Task: estimate the HSE06 result for tetragonal Ru2LaSiGeN in I4mm (remark: doubtful: the cell and its end members may not have kept one structure).
Answer: formation energy referenced to the I4/mmm phases of LaRu2Si2N and LaRu2Ge2N -0.809 meV per atom